First-principles data

crystal & symmetry & theory & remark & result \\
\hline
Sr2PaO4 & Pbam & HSE06 hybrid DFT & - & calculated VBM–CBM gap 1.2 eV \\
MnRb$_2$SiS$_4$ & Fddd, No. 70 & r2SCAN+rVV10 & - & VBM-referenced center of mass of the occupied S 3p partial DOS -2.43 eV \\
ErGa3 & Pm-3m & r2SCAN meta-GGA & - & bulk modulus B$_0$ 77 GPa \\
NaEuPS4 & P21/m & r2SCAN shifted to the HSE06 gap & - & static refractive index n(0) 2.09; electronic dielectric constant 4.39; refractive index at 589 nm 2.26; long-wavelength birefringence 0.084; refractive-index anisotropy at 589 nm 0.151; photon energy hν at the 1 per micron onset of direct absorption 2.20 eV \\
NpIn$_2$CsBr$_6$ & R3, No. 146 & r2SCAN+rVV10 & - & size of the spin moment per neptunium atom with spin-orbit interaction included 3.62 μB; total spin magnetization with SOC 3.88 μB per formula unit \\
Ho$_2$LiRbO$_4$ & Cmcm, No. 63 & r2SCAN meta-GGA & - & electron DOS effective mass 0.81 m_0; conduction band effective density of states N$_c$ at 300 K 1.8e+19 per cm³; ΔE to next CB 0.17 eV; hole eff. mass 4.4 m_0; valence-band density-of-states effective mass 7.5 m_0; effective density of states in the valence band at 300 K 5.2e+20 per cm³ \\
calcium hexafluoroplumbate & Fm$\bar{3}$m, No. 225 & r2SCAN with spin–orbit coupling & - & energy separation of the spin-split valence bands 0.00 meV; linear spin-splitting coefficient for holes 0.00 eV Å; magnitude of the conduction-band spin splitting 0.00 meV; linear spin-splitting coefficient of the conduction band 0.00 eV Å \\
ZrRh & Cmcm & r2SCAN meta-GGA & - & bare conduction-electron plasma energy E$_p$ 3.93 eV; lowest bare plasma energy over all polarisations 2.39 eV; lowest volume plasmon energy E$_p$ 12.21 eV; solar absorptance α$_s$ (opaque) 44 %; light transmittance τ$_v$ of a 10 nm layer 24 %; spectral width of the indefinite-permittivity range 0.00 eV \\
Ni$_3$La & R$\bar{3}$m, No. 166 & r2SCAN meta-GGA & - & mean Bader charge on lanthanum atoms 1.42 e; mean Bader charge on nickel atoms -0.47 e \\
potassium indium tungstate & P$\bar{3}$m1, No. 164 & r2SCAN meta-GGA & - & energy offset between the first and second valence bands 0.00 eV \\
Mg3Ag5 & Cmmm & r2SCAN meta-GGA & - & ρλ along the worst axis 9.53 ×10⁻¹⁶ Ω m² \\
Pd5InS & P4/mmm & r2SCAN meta-GGA & metallic, and in good metals electrons carry most of the heat & κ$_e$ (Wiedemann–Franz, 300 K) 18 W m-1 K-1; ratio of bulk to shear moduli (K/G) 3.82; longitudinal wave speed c$_L$ 4.52 km/s; shear sound velocity 1.99 km/s; average sound velocity 2.25 km/s; Θ$_D$ 267 K; theoretical minimum κ$_L$ 0.75 W m-1 K-1 \\
beta-barium pentafluoroaluminate & - & r2SCAN meta-GGA & - & bulk modulus B$_0$ 52 GPa \\
C$_{19}$H$_{17}$BrO$_2$ & P2$_1$, No. 4 & r2SCAN+rVV10 & - & EFG tensor eigenvalue V$_{zz}$ for Br 73.7 ×10²¹ V/m²; Br-site field-gradient asymmetry parameter 0.12; size of the Br NMR quadrupolar coupling C$_Q$ 550 MHz; highest Br NQR frequency 276 MHz \\
PtCo & Cmcm, No. 63 & r2SCAN meta-GGA & - & lightness in the CIE L*a*b* color space 85; CIELAB a* (+ red, − green) 3; b* 0.00; chroma in the CIE L*a*b* colour space 3 \\
monoclinic KZnNpO5 & C2/c & HSE06 hybrid DFT & - & calculated VBM–CBM gap 2.9 eV \\